Calculated properties

At the AMSET without the carriers' screening of phonons (r²SCAN's bands fitted to HSE06's, with spin-orbit coupling) level, BiGaS3 [P21/m] shows a POP share of the total electron scattering rate at 600 K (pure crystal) of 94 %, an AMSET n-type PF_best/PF_worst at 600 K and the optimal doping for the best axis of 15.8, an n-type PF_max at 600 K (AMSET, best axis) of 6.7 μW/(cm K²), a σ (AMSET, ne = 10¹⁹ cm⁻³, T = 600 K) of 14 S/cm and an electron mobility at n = 10¹⁹ cm⁻³ and 600 K (AMSET) of 8 cm²/(V s).
According to AMSET without the carriers' screening of phonons (r²SCAN's bands fitted to HSE06's, with spin-orbit coupling), β-GaSe has a POP share of the total electron scattering rate at 600 K (pure crystal) of 89 %, an AMSET n-type PF_best/PF_worst at 600 K and the optimal doping for the best axis of 1.3, an n-type PF_max at 600 K (AMSET, best axis) of 50.9 μW/(cm K²), a σ (AMSET, ne = 10¹⁹ cm⁻³, T = 600 K) of 70 S/cm and an electron mobility at n = 10¹⁹ cm⁻³ and 600 K (AMSET) of 44 cm²/(V s).
At the AMSET without the carriers' screening of phonons (r²SCAN's bands fitted to HSE06's, with spin-orbit coupling) level, Ag2Ga2TeS3 [C2] shows a POP share of the total electron scattering rate at 600 K (pure crystal) of 94 %, an AMSET n-type PF_best/PF_worst at 600 K and the optimal doping for the best axis of 1.1, an n-type PF_max at 600 K (AMSET, best axis) of 5.1 μW/(cm K²), a σ (AMSET, ne = 10¹⁹ cm⁻³, T = 600 K) of 149 S/cm and an electron mobility at n = 10¹⁹ cm⁻³ and 600 K (AMSET) of 93 cm²/(V s).
According to AMSET without the carriers' screening of phonons (r²SCAN's bands fitted to HSE06's, with spin-orbit coupling), Ba3AlP3 [Cmce] has a POP share of the total electron scattering rate at 600 K (pure crystal) of 97 %, an AMSET n-type PF_best/PF_worst at 600 K and the optimal doping for the best axis of 9.4, an n-type PF_max at 600 K (AMSET, best axis) of 5.1 μW/(cm K²), a σ (AMSET, ne = 10¹⁹ cm⁻³, T = 600 K) of 10 S/cm and an electron mobility at n = 10¹⁹ cm⁻³ and 600 K (AMSET) of 6 cm²/(V s).
According to AMSET without the carriers' screening of phonons (r²SCAN's bands fitted to HSE06's, with spin-orbit coupling), Zr3Ni3Sb4 [I-43d] has a POP share of the total electron scattering rate at 600 K (pure crystal) of 97 %, an AMSET n-type PF_best/PF_worst at 600 K and the optimal doping for the best axis of 1.0, an n-type PF_max at 600 K (AMSET, best axis) of 36.0 μW/(cm K²), a σ (AMSET, ne = 10¹⁹ cm⁻³, T = 600 K) of 216 S/cm and an electron mobility at n = 10¹⁹ cm⁻³ and 600 K (AMSET) of 135 cm²/(V s).
According to AMSET without the carriers' screening of phonons (r²SCAN's bands fitted to HSE06's, with spin-orbit coupling), changchengite (BiIrS) has a POP share of the total electron scattering rate at 600 K (pure crystal) of 87 %, an AMSET n-type PF_best/PF_worst at 600 K and the optimal doping for the best axis of 1.0, an n-type PF_max at 600 K (AMSET, best axis) of 76.9 μW/(cm K²), a σ (AMSET, ne = 10¹⁹ cm⁻³, T = 600 K) of 53 S/cm and an electron mobility at n = 10¹⁹ cm⁻³ and 600 K (AMSET) of 33 cm²/(V s).